Computed values

With LDA, we obtain for SnSi2CGe2 in Imm2 a formation energy of 0.4 eV/atom. Calculations on a neutral N vacancy (site 1 of 3) in Hf3Zr2N5 in R-3m (30-atom cell, from the pure elements) with PET-OMat-S (machine-learned potential) yield a formation energy of 3.4 eV.